Computed values

| Compound | Space group | Case | Theory | Remark | Result |
|---|---|---|---|---|---|
| monoclinic FeAuSb$_{4}$ | P2/m, No. 10 | +1.5% biaxial strain in the (001) plane | WC | - | volume per atom 23.3 Å³/atom |
| triclinic C$_{6}$Al$_{2}$Cl$_{10}$N$_{2}$S$_{4}$ | P$\bar{1}$, No. 2 | at 0.5 GPa | r2SCAN+D3(BJ) | doubtful | CBM effective mass 1.96 m_0 |
| monoclinic Mg$_{3}$Y$_{2}$Co$_{2}$ | C2/m, No. 12 | +1.5% biaxial strain in the (010) plane | r2SCAN meta-GGA | - | theoretical band gap 0.00 eV |
| rhombohedral Al$_{6}$N$_{5}$As | R3, No. 146 | -1% biaxial strain in the (0001) plane | rSCAN | - | directional harmonic mean hole mass ⟨1/m$_{h}$*⟩⁻¹ 0.874 m_0 |
| rhombohedral GeSb | R3m, No. 160 | on the lattice of SiSb | r2SCAN+rVV10 | - | average nearest-neighbour interatomic distance 2.532 Å; Ge-site bond length averaged over the 4 nearest neighbours 2.578 Å |
| trigonal Pb$_{5}$CdSe$_{3}$Te$_{3}$ | P3m1, No. 156 | -1.5% biaxial strain in the (11-20) plane | HSE06 hybrid DFT | - | strain along the (11$\bar{2}$0) plane normal 1.804 % |
| tetragonal Mg$_{4}$Bi$_{2}$O | I4/mmm, No. 139 | - | TPSSh | - | theoretical band gap 0.30 eV |
| hexagonal Nb$_{3}$Ni$_{2}$ | P6$_{3}$/mmc, No. 194 | +1.12% shear strain between [11-20] and [0001] | HSEsol | - | theoretical band gap 0.00 eV |
| rhombohedral TiZrCN | R3m, No. 160 | -0.8% uniaxial strain along [1-100] | r2SCAN meta-GGA | - | mean lateral strain ε$_{lat}$ 0.174 % |
| BaSrPb2Te4 | P2/m | - | r2SCAN meta-GGA | - | K$_{0}$ 37 GPa |
| CaTiCl5 | C2/c | - | DFT (PBEsol) | - | largest local magnetic moment (spin contribution) 0.819 Bohr magnetons |
| tetragonal Cu$_{3}$AlS$_{4}$ | I$\bar{4}$2m, No. 121 | - | MACE-MPA-0 (machine-learned potential) | - | K$_{0}$ 76 GPa |
| monoclinic Cu$_{2}$ZnSiSSe$_{3}$ | Cm, No. 8 | Cm order with 50% unlike pairs | HSE06 hybrid DFT | - | formation energy -0.58 eV atom⁻¹ |
| Cu2HgSnTe4 | Aem2 | - | DFT (PBEsol) | - | theoretical band gap 0.00 eV |
| tetragonal Sc$_{3}$Ni$_{2}$Ag | P4/mmm, No. 123 | - | DFT (PBEsol) | - | volume per atom 16.6 Å³/atom |
| tetragonal ZrCo$_{2}$P$_{2}$ | I4/mmm, No. 139 | - | LDA (VWN) | - | net spin moment 0.15 μB/atom |
| hexagonal ScHfN | P$\bar{6}$m2, No. 187 | - | r2SCAN meta-GGA | - | mass per unit volume 8.518 g cm⁻³; average nearest-neighbour interatomic distance 2.369 Å; unit-cell edge length a 3.162 Å; length of lattice vector c 10.69 Å; average Hf-site bond length (first coordination sphere) 2.919 Å |
| Mg2MnO6W | P21/c, #14 | ferromagnetic | r2SCAN meta-GGA | - | formation energy -2.54 eV atom⁻¹ |
| SiSeO | P31 | - | DFT (PBEsol) | - | single-crystal elastic constant C13 28.61 GPa; single-crystal elastic constant C33 85.20 GPa; single-crystal elastic constant C44 34.55 GPa; polycrystalline Poisson's ratio ν (Hill average) 0.241; v$_{L}$ (polycrystal) 4.658 km/s; transverse sound velocity v$_{t}$ of the polycrystalline aggregate 2.721 km/s |
| monoclinic Mg$_{2}$PbZnTe$_{4}$ | Pm, No. 6 | - | HSE06 hybrid DFT | - | CBM effective mass 0.42 m_0 |
| rhombohedral LaYO$_{3}$ | R$\bar{3}$, No. 148 | -0.75% biaxial strain in the (11-20) plane | PET-MAD-S 1.6 (machine-learned potential) | - | volume per atom 15.9 Å³/atom |
| Cd7BeS6Se2 | P3m1 | - | r2SCAN meta-GGA | - | CBM effective mass 0.16 m_0 |
| tetragonal Co$_{2}$HfSi$_{2}$ | I4/mmm, No. 139 | +3% uniaxial strain along [110], other dimensions held | r2SCAN+rVV10 | - | density of electronic states g(E) within roughly 0.2 eV on either side of the Fermi level 0.515 states/eV per atom |
| hexagonal ordered Nb$_{2}$In$_{0.5}$Ga$_{0.5}$C | P$\bar{6}$m2, No. 187 | - | DFT (PBEsol) | - | volume per atom 14.8 Å³/atom |